Calculated properties

We ran SevenNet-0 (machine-learned potential) on A15 Ta3Au [Pm-3n] and found that its formation enthalpy is -0.07 eV per atom.

When AuCoSi2 [Pmn21] is calculated with GGA-PBEsol (remark: doubtful: it includes the strain energy of another functional's geometry), the formation enthalpy is -0.22 eV per atom.

When Br2Cl2LiNa3 [Cmm2] is calculated with GGA-PBE, the formation enthalpy is -1.69 eV per atom.

We ran GGA-PBEsol on Ag6AsO8P [P23] and found that its formation enthalpy is -0.85 eV per atom.

When Li3PS4 [I-42m] is calculated with PET-OMat-S (machine-learned potential), the formation enthalpy is -0.95 eV per atom.

When Ga3InMg2O8 [R-3m] is calculated with GGA-PBEsol, the formation enthalpy is -2.16 eV per atom.

When a sheet of Pd5AlI2 [I4/mmm] (1 layer) is calculated with GGA-PBE (remark: doubtful: it includes the strain energy of another functional's geometry), the formation enthalpy is -0.45 eV per atom.

When K2ReI4Cl2 [I4/mmm] is calculated with r²SCAN (remark: doubtful: it includes the strain energy of another functional's geometry), the formation enthalpy is -1.14 eV per atom.

We ran RPBE on InPt4Sb [C2/m] (remark: doubtful: it includes the strain energy of another functional's geometry) and found that its formation enthalpy is -0.24 eV per atom.

When Zr3TaC4 [Pm-3m] is calculated with LDA (remark: doubtful: it includes the strain energy of another functional's geometry), the formation enthalpy is -0.91 eV per atom.

When AlCaGa3O7 [P1] is calculated with MACE-MPA-0+D3(BJ) (machine-learned potential), the formation enthalpy is -2.54 eV per atom.

We ran GGA-PBE on BaSrPt10 [P6/mmm] and found that its formation enthalpy is -0.51 eV per atom.